H/Si(001)-(2×1), reaction BH3(g) + H* → BH2* + H2(g) (exchange with a surface group; the two bonds swap partners) at a surface Si atom, cell cross-section 2.36 nm² parallel to the surface; HSE06-D3(BJ)//r2SCAN+rVV10 (remark: not checked against measurements; other bonds change too); reaction energy after desorption of the gaseous product, relative to the separated reactants -0.16 eV
cyclo[CH(O)CHCHCHCH]* → cyclo[CCH(O)CHCHCH]* + H* on Rh(211); rev-vdW-DF2 (remark: not checked against measurements); reaction energy with each species adsorbed separately 0.01 eV
reaction Ru(C6H6)(chd)* → Ru(cyclo[CCHCHCHCHCH])(chd)* + H* on Ru(10-15), chd: 1,3-cyclohexadiene; RPBE//rev-vdW-DF2 (remark: this method puts whole depositions too far uphill); reaction energy with each species adsorbed separately -1.90 eV
reaction Al(CH3CH(CH2)CH3)2* + TiCpCl3* → Al(CH3CH(CH2)CH3)2Cl* + TiCpCl2* on Al-terminated Al3Ti(110); optB88-vdW//rev-vdW-DF2 (remark: this method puts whole depositions too far uphill); reaction energy with each species adsorbed separately -0.83 eV
reaction C2* → 2 C* on Si-terminated tetragonal MoSi2(112); rev-vdW-DF2 (remark: not checked against measurements; the surface itself rearranges); reaction energy with each species adsorbed separately 0.50 eV
elementary step CH2CHCCH* + * → CHCHCCH* + H* on Ir(211); rev-vdW-DF2 (remark: not checked against measurements); reaction energy with each species adsorbed separately -0.20 eV
CH3CNHCH2* → CH3CNCH2* + H* on Ni/Si-terminated NiSi(111); r2SCAN+rVV10//rev-vdW-DF2 (remark: not checked against measurements); reaction energy with each species adsorbed separately -0.49 eV
decomposition of *SiH2N(CH3)2 to *N(CH3)2 and *SiH2 over ScSi(010) terminated by both Sc and Si (lattice constants c < a < b); RPBE//rev-vdW-DF2 (remark: not checked against measurements; the program warned about an electronic state); reaction energy with each species adsorbed separately -0.17 eV